Computed values

PBEsol predicts that the strontium zirconium titanium oxide Sr2ZrTiO6 in P4/mmm has a calculated band gap of 1.81 eV.
Experiment gives GaP (F-43m) a band gap of 2.26 eV (approximate). HSE06 predicts that zinc-blende GaP in F-43m has a calculated band gap of 2.32 eV.